First-principles data

[rev-vdW-DF2] D019 WIr3 [P63/mmc], (0001) surface, 4.4 Å film (remark: doubtful): electronic density of states near the Fermi level (within about 0.2 eV) = 1.175 states/eV per atom
[DFT-PBE] Ru2GeSi [P21], (100) surface, 14.4 Å film: workfunction = 4.56 eV
[mBJ] tetragonal ZnSe [I-4m2]: theoretical electronic band gap = 2.78 eV [expt.: ZnSe (F-43m): band gap 2.58 eV (298 K)]
[PET-OMat-S (machine-learned potential)] orthorhombic Fe2Ni [Immm]: cell volume per atom = 11.5 Å³/atom
[DFT-r2SCAN] monoclinic AlPO4 [P2_1], (001) surface, 9.0-Å-thick slab: IP = 8.20 eV
[DFT-PBE] Cs2FeCdC6N6 [Fm-3m], neutral C-on-N antisite, 32-atom cell: theoretical largest eigenvalue gap in the neighborhood of the Fermi level = 3.308 eV, theoretical energy gap between occupied and unoccupied states = 0.000 eV
[DFT-r2SCAN] Co3IrSi4 [R3], Sb substituting for Si (next to 6 Co, 1 Ir and 6 Si), 1 in 16 (remark: doubtful: it includes the strain energy of another functional's geometry): substitution energy = 2.52 eV
[DFT-PBE] Bi2Sb2S3Te3, two-dimensional structure (remark: doubtful): IP = 6.07 eV
[DFT-PBE] rhombohedral ordered AlAs0.5Sb0.5 [R3m], (11-20) surface, 6.3-Å-thick slab: IP = 5.06 eV
[PBE+D3(BJ)] orthorhombic NbW2MoSe8 [Pmm2], neutral oxygen at an interstitial site (O_i), 24-atom supercell: max. displacement of host atoms = 0.500 Å
[DFT-PBEsol] monoclinic GaP [C2/m], neutral vacant phosphorus site (Va_P), Ga-rich chemical potentials, 36 atoms per supercell, biaxial ε∥ = -1% in (11-20): E_f = 1.88 eV
[DFT-PBEsol] monoclinic ordered Pt3Si1.5Ge0.5 [C2/m]: average distance between Ge and its 7 nearest neighbours = 2.610 Å, average distance between Si and its 7 nearest neighbours = 2.514 Å
[DFT-r2SCAN] Sr2NbTiO6 [P4/mmm], neutral O vacancy (next to 2 Nb), 30-atom cell: mean radial shift ⟨Δr⟩ of the defect's first neighbours (negative if inward) = -0.096 Å, max. displacement of host atoms = 0.137 Å
[DFT (LDA)] beta-NiAl, (110) surface, 10.0-Å-thick slab (remark: doubtful: the k-mesh, or the interpolation on it, may be too coarse): electronic density of states near the Fermi level (within about 0.2 eV) = 0.475 states/eV per atom
[DFT-PBE] Sb4S3Te3, Sn substituting for Sb (next to 1 S) in a sheet, 1 in 8: unit cell dimension a = 4.146 Å, unit-cell parameter b = 7.270 Å, vertical distance between the top and bottom atoms = 7.452 Å, mean nearest-neighbor distance dNN of the dopant site = 2.687 Å, relative variation of the area per atom = 1.625 %
[HSE06@PBE] monoclinic WMoS2Te2 [Cm]: theoretical minimum direct band gap = 1.501 eV
[PBE+D3] cubic Li4Zn4As3P [P-43m], silicon on the phosphorus site (Si_P), 1-in-4 replacement (remark: doubtful: it includes the strain energy of another functional's geometry): substitution energy = 1.60 eV
[DFT-PBE] monoclinic NaInW2O8 [P2], neutral vacant oxygen site (Va_O) (site 3 of 4), 24-atom supercell, referenced to the pure elements (remark: doubtful: it includes the strain energy of another functional's geometry): E_f = 3.67 eV
[PBE0@PBE] trigonal InAlSeTe [P3m1], two-dimensional structure, 1L nanosheet: theoretical minimum direct band gap = 3.479 eV
[DFT-PBEsol] half-Heusler MgCuBi, (110) surface, 9.0-Å-thick slab: theoretical electronic band gap = 0.00 eV
[DFT-r2SCAN] MgBe2As2 [P-3m1], (11-20) surface, 15.1 Å film: electron affinity χ = 3.56 eV
[DFT-PBE] orthorhombic ordered Ba0.5Sr0.5Si2 [C222_1]: average distance between Sr and its 8 nearest neighbours = 3.327 Å
[DFT-PBE] TiGa3N4 [Pm-3m], neutral N interstitial, 32-atom cell, from the pure elements: E_f = 1.89 eV
[HSE06@PBE] Mg4SSe3 [P-6m2], (11-20) surface, 4.5 Å film: theoretical electronic band gap = 3.48 eV